First-principles data

crystal  space group  system  method  remark  result
corundum (alumina)  -  point defect C_Al, defect charge -1, conc. 1E20 cm-3, w/o free-carrier scattering, directional avg.  HSE06 (partly with r²SCAN force constants) + T-matrix and Boltzmann transport  the same calculation in r2SCAN missed its lab check on dopants that give free carriers; the defect's scattering is probably a little low  reduction of the lattice thermal conductivity at 300 K 24 %; added thermal resistivity at 300 K 8.6 m K/kW
3C-silicon carbide  -  point defect Na_C, defect charge +2, spin moment 1 μB, off-site Na configuration, n_def = 1×10²⁰ cm⁻³, scattering by free carriers excluded  HSE06 (partly with r²SCAN force constants) + T-matrix and Boltzmann transport  the same calculation in r2SCAN missed its lab check on dopants that give free carriers; the defect's scattering is probably a little low; leaves out scattering by the defect's spin or reorientation; from a small supercell, whose images affect the defect strongly; rough, as an atom is too loosely held to be harmonic  reduction of the lattice thermal conductivity at 300 K 66 %; added thermal resistivity at 300 K 3.6 m K/kW
bixbyite indium oxide  Ia-3  point defect Cr_In, C2 In site, q = 0, 3 unpaired spins, 1×10²⁰ defects/cm³  HSE06 (partly with r²SCAN force constants) + T-matrix and Boltzmann transport  the same calculation in r2SCAN missed its lab check; leaves out scattering by the defect's spin or reorientation  reduction of the lattice thermal conductivity at 300 K 3.9 %; added thermal resistivity at 300 K 3.2 m K/kW
ZnSe (zinc selenide)  -  point defect In_Zn, +1 charge state, 1 × 10²⁰ defects per cm³, excluding phonon scattering by free carriers  r²SCAN + T-matrix and Boltzmann transport  this method missed its lab check on dopants that give free carriers; the defect's scattering is probably a little low  reduction of the lattice thermal conductivity at 300 K 13 %; added thermal resistivity at 300 K 8.4 m K/kW
β-gallium oxide  C2/m  vanadium-for-Ga substitution, q = +2 defects on Ga(oct) sites at 1E20/cm³, excl. free-carrier scattering, directional avg.  r²SCAN + T-matrix and Boltzmann transport  this method missed its lab check on dopants that give free carriers; the defect's scattering is probably a little low; the change in the bonds probably reaches beyond the atoms calculated; probably a little high, from the phonon mesh  reduction of the lattice thermal conductivity at 300 K 19 %; added thermal resistivity at 300 K 13 m K/kW
m-hafnium oxide  -  point defect Se_O, 3-fold coordinated O site, q = 0, Se off-center after relaxation, defect density 1e20 cm⁻³, orientational average  PBEsol (partly with r²SCAN force constants) + T-matrix and Boltzmann transport  the same calculation in r2SCAN missed its lab check; the host's anharmonic force constants fit less well than usual  reduction of the lattice thermal conductivity at 300 K 20 %; added thermal resistivity at 300 K 19 m K/kW
AlSb (aluminum antimonide)  -  point defect Co_Al, charge state -1, 3 unpaired electrons, free-carrier scattering neglected, defect concentration 1 × 10²⁰ cm⁻³  PBEsol (partly with r²SCAN force constants) + T-matrix and Boltzmann transport  the same calculation in r2SCAN missed its lab check on dopants that give free carriers; the defect's scattering is probably a little low; leaves out scattering by the defect's spin or reorientation  reduction of the lattice thermal conductivity at 300 K 19 %; added thermal resistivity at 300 K 5.8 m K/kW
β-silicon nitride  -  point defect C_N, 2c N site (threefold axis), q = +1, C off-site, no free-carrier scattering, 1×10²⁰ cm⁻³, direction-averaged  r²SCAN + T-matrix and Boltzmann transport  this method missed its lab check on dopants that give free carriers; the defect's scattering is probably a little low; this method makes the pure crystal's conductivity far too high; a defect's relative effect may be much too large  reduction of the lattice thermal conductivity at 300 K 31 %
Ge (germanium)  -  point defect I_Ge, +1 charge state, 1 × 10²⁰ defects per cm³, excluding phonon scattering by free carriers  PBEsol (partly with r²SCAN force constants) + T-matrix and Boltzmann transport  the same calculation in r2SCAN missed its lab check on dopants that give free carriers; rough, as its electronic state depends on the k-points; the host's gap nearly or wholly closes in this functional; the force constants are rough  reduction of the lattice thermal conductivity at 300 K 55 %; added thermal resistivity at 300 K 24 m K/kW
GaAs (gallium arsenide)  -  point defect Zn_i, 1 × 10²⁰ cm⁻³ defects in the +1 charge state, 1 unpaired electron each, excluding scattering by free carriers  PBEsol (partly with r²SCAN force constants) + T-matrix and Boltzmann transport  the same calculation in r2SCAN missed its lab check on dopants that give free carriers; the defect's scattering is probably a little low; leaves out scattering by the defect's spin or reorientation; from a small supercell, whose images affect the defect strongly  reduction of the lattice thermal conductivity at 300 K 39 %; added thermal resistivity at 300 K 18 m K/kW
ZnInGaO4 (indium gallium zinc oxide)  R3m  vacancy on O's site, ordered configuration, O site (1 Ga, 3 Zn neighbors), charge state q = 0, n_def = 1 × 10²⁰ cm⁻³, direction-averaged  HSE06 (partly with r²SCAN force constants) + T-matrix and Boltzmann transport  the same calculation in r2SCAN missed its lab check; the real, disordered material conducts heat much less well; probably a little high, from the phonon mesh; a lower structure may have been missed; this charge state may not be the stable one  reduction of the lattice thermal conductivity at 300 K 20 %; added thermal resistivity at 300 K 10 m K/kW
Si (silicon)  -  point defect Ru_i, charge q = 0, 2S = 2, n_def = 1×10²⁰ cm⁻³  HSE06 (partly with r²SCAN force constants) + T-matrix and Boltzmann transport  the same calculation in r2SCAN missed its lab check; leaves out scattering by the defect's spin or reorientation; from a small supercell, whose images affect the defect strongly  reduction of the lattice thermal conductivity at 300 K 58 %; added thermal resistivity at 300 K 8.0 m K/kW